Simulation summary

α-quartz silicon dioxide, S_O, charge +1, spin 1/2, about C1 symmetry, nucleus: O with 2 Si at 1.62 Å, 3.11 Å from the atom with the most spin / r²SCAN on HSE06 geometries (remark: in a test radical the isotropic part was over 25% off the all-electron value) / isotropic ¹⁷O hyperfine constant A_iso -11.3 MHz / b(¹⁷O) in A∥ = a + 2b -4.47 MHz
alpha-Al2O3 (R-3c), C on O's site, charge +3, spin 1/2, about C1 symmetry, nucleus: O with 4 Al at 1.85 to 2.00 Å, 2.51 Å from the atom with the most spin / r²SCAN on HSE06 geometries (remark: in a test radical the isotropic part was over 25% off the all-electron value) / isotropic ¹⁷O hyperfine constant A_iso -19.7 MHz / b(¹⁷O) in A∥ = a + 2b -7.03 MHz
monoclinic hafnium dioxide, B_Hf, charge +1, spin 1, about C1 symmetry, nucleus: O with 3 Hf at 2.21 to 2.28 Å and 2 O at 2.51 to 2.53 Å, with the most spin / DFT-HSE06 (remark: a lower, rearranged state exists) / isotropic ¹⁷O hyperfine constant A_iso -24.7 MHz / b(¹⁷O) in A∥ = a + 2b -62.7 MHz / ¹⁷O quadrupolar coupling constant C_Q -14.4 MHz / asymmetry parameter η 0.07 / site spin magnetisation (Voronoi-cell integration) 0.848 electrons / N_s↑ − N_s↓ in the atom's PAW sphere 0.012 electrons
baddeleyite (zirconium oxide), Fe_Zr, charge -1, spin 5/2, about C1 symmetry, nucleus: O with 1 Fe at 1.96 Å and 2 Zr at 2.03 to 2.14 Å, 1.96 Å from the atom with the most spin / PBEsol on HSE06 geometries / isotropic ¹⁷O hyperfine constant A_iso -13.2 MHz / b(¹⁷O) in A∥ = a + 2b -2.52 MHz / ¹⁷O quadrupolar coupling constant C_Q -1.22 MHz / site spin magnetisation (Voronoi-cell integration) 0.176 electrons